Computed values

Calculations on AgCu8 in I4/mmm with r²SCAN yield a heat of formation of 0.05 eV atom⁻¹. With GGA-PBEsol, we obtain for Au3Cu in #123 (remark: doubtful) a mean Fermi speed of 10.09 10⁵ m/s. Calculations on Mg2Hg4TeSSe4 in C2/m with r²SCAN yield a DOS within ~0.4 eV of EF of 0.295 states/eV per atom. Calculations on Mg3MoW2Rh6 in #65 with r²SCAN yield a calculated density of 10.83 g/cm³, an average nearest-neighbor distance ⟨dNN⟩ of 2.679 angstrom, an a-axis lattice constant of 4.058 angstrom, a lattice constant b of 12.18 angstrom, a c lattice constant of 7.162 angstrom and a mean nearest-neighbour (NN) distance of tungsten for a coordination number of 12 of 2.750 angstrom.